At the DFT (r2SCAN) level, orthorhombic Ni5Ge [#67] shows a germanium electric field gradient (Vzz) of 1.13 ×10²¹ V/m², an EFG asymmetry parameter η at the Ge site of 0.44, a magnitude of CQ(Ge) of 5.38 MHz and a max. NQR freq. (Ge) of 0.882 MHz.

At the DFT (r2SCAN) level, Sc2Os5B4 [Pbam] (remark: metallic, and in good metals electrons carry most of the heat) shows a Pugh's ratio B/G of 1.83, a longitudinal sound velocity of 6.05 km/s, a sound velocity vT (shear mode) of 3.40 km/s, a mean acoustic wave velocity of 3.79 km/s, a Debye temp. of 495 K and an amorphous limit of the lattice thermal conductivity of 1.4 W/(m·K).

At the DFT (r2SCAN) level, hexagonal Hf3Ti2Ga3 [#193] shows a worst-axis ρ0λ of 33.8 ×10⁻¹⁶ Ω m² and a current spin polarization of -15 %.

At the DFT (r2SCAN) level, monoclinic RhPtZn4 [#12] shows a volume of 13.8 Å³ per atom.

According to r2SCAN+rVV10, monoclinic Tl3YBi2Se6 [#12] has a Bi 6p PDOS per atom integrated over occupied states of 2.3, a Se 4p PDOS per atom integrated over occupied states of 4.6 and a mean energy of the filled selenium 4p states measured from the valence band edge of -2.36 eV.

At the DFT (r2SCAN) level, orthorhombic V4Cr3Ni [#47] shows an unscreened free-electron (Drude) plasma energy of 4.42 eV, a lowest of the three principal unscreened plasma energies of 4.02 eV, a lowest plasmon frequency of 10.53 eV, a total solar absorptance of an opaque surface of 42 %, a T_vis of a 10 nm film of 16 % and a width of the hyperbolic region of 0.00 eV.

According to DFT (r2SCAN), Cs(H3PO4)(H2PO4) [P21/c] has a formation energy from the elements of -1.80 eV per atom.

According to r2SCAN+rVV10, tetragonal Sr2Pd4InBi3 [#115] has a plasma energy of 4.34 eV, an rms band velocity at the Fermi level of 5.97 ×10⁵ m/s, a ρλ of 16.0 ×10⁻¹⁶ Ω m², a smallest intraband plasma frequency of 3.09 eV, a Drude plasma energy (maximum over directions) of 4.85 eV and a ρ × λ (best axis) of 12.9 ×10⁻¹⁶ Ω m².

At the r2SCAN+rVV10 level, monoclinic C7H6FNO4 [#15] shows an energy above the ground-state hull of 161 meV atom⁻¹, a cohesive energy Ec of 5.12 eV per atom and a mass density of 1.70 g/cm^3.

According to DFT (r2SCAN), orthorhombic RbNpTaO6 [#74] has an electron density-of-states effective mass of 3.6 m0, a NC (300 K) of 1.7e+20 per cm³, a ΔE to next CB (same spin) of 0.00 eV, a mdh* of 39 m0, a valence band effective density of states Nv at 300 K of 6.1e+21 per cm³ and an energy separation to the next valence band of the same spin of 0.00 eV.

According to DFT (r2SCAN), cubic Mg3ZnS4 [#215] has an electron effective mass of 0.27 m0.

At the DFT (r2SCAN) level, orthorhombic La2Mg4NiIr [#38] shows an interband imaginary permittivity ε″ at 3 eV of 14 and an interband imaginary permittivity ε″ at 5 eV of 4.5.

According to r2SCAN+rVV10, monoclinic BaAgScSe3 [#11] has a Pugh's ratio B/G of 1.98, a longitudinal sound velocity of 3.83 km/s, a sound velocity vT (shear mode) of 2.10 km/s, a mean acoustic wave velocity of 2.34 km/s, a Debye temp. of 237 K and an amorphous limit of the lattice thermal conductivity of 0.52 W/(m·K).

According to r2SCAN+rVV10, monoclinic C3H3NOS2 [#14] has a single-crystal elastic constant C11 of 26.3 GPa, a single-crystal elastic constant C12 of 12.8 GPa, a single-crystal elastic constant C13 of 10.7 GPa, a single-crystal elastic constant C22 of 18.0 GPa, a single-crystal elastic constant C23 of 9.5 GPa and a single-crystal elastic constant C33 of 16.2 GPa.

According to DFT (r2SCAN), tetragonal LaMnGe3 [#107] has a bulk modulus B of 72 GPa.

According to DFT (r2SCAN), orthorhombic CaLaCuGe3 [#69] has a CIE L* of 74, a colour parameter a* of -1, a CIELAB b* (+ yellow, − blue) of 0.00 and a CIELAB chroma C* of 1.

According to DFT (r2SCAN), tetragonal Ba2MgAg4In3 [#115] has a calculated band gap of 0.00 eV.

At the DFT (r2SCAN) level, tetragonal Zr4InGa [#124] shows a worst-axis ρ0λ of 18.1 ×10⁻¹⁶ Ω m².

According to r2SCAN+rVV10, triclinic C11H19ClN2Pd [#2] has an energy above the ground-state hull of 135 meV atom⁻¹, a cohesive energy Ec of 4.40 eV per atom and a mass density of 1.80 g/cm^3.

According to DFT (r2SCAN), tetragonal LaMnIrSi2 [#119] (remark: metallic, and in good metals electrons carry most of the heat) has a Pugh's ratio B/G of 1.53, a longitudinal sound velocity of 5.38 km/s, a sound velocity vT (shear mode) of 3.18 km/s, a mean acoustic wave velocity of 3.52 km/s, a Debye temp. of 402 K and an amorphous limit of the lattice thermal conductivity of 0.96 W/(m·K).

According to DFT (r2SCAN), GdMoO4Br [P-1] has a single-crystal elastic constant C44 of 9.9 GPa, a single-crystal elastic constant C55 of 28.0 GPa, a single-crystal elastic constant C66 of 11.5 GPa, a single-crystal elastic constant C14 of -1.4 GPa, a single-crystal elastic constant C15 of 8.1 GPa and a single-crystal elastic constant C16 of 1.5 GPa.

At the DFT (r2SCAN) level, tetragonal Y5AlS4 [#87] shows an interband imaginary permittivity ε″ at 0.5 eV of 33, an interband imaginary permittivity ε″ at 0.75 eV of 22, an interband imaginary permittivity ε″ at 1 eV of 13, an interband imaginary permittivity ε″ at 1.25 eV of 13, an interband imaginary permittivity ε″ at 1.5 eV of 13 and an interband imaginary permittivity ε″ at 2 eV of 9.2.

According to r2SCAN shifted to the HSE06 gap, monoclinic GdRuO4 [#15] has a refractive index at 589 nm in a direction 55° from the a axis of 2.57, an index of refraction at 589 nm for light polarized almost perpendicular to the ac-plane of 2.65 and a refractive index (589 nm, 18° from c) of 3.08.

According to hybrid DFT (HSE06), monoclinic SrHf4S8 [#12] has a calculated band gap of 0.00 eV.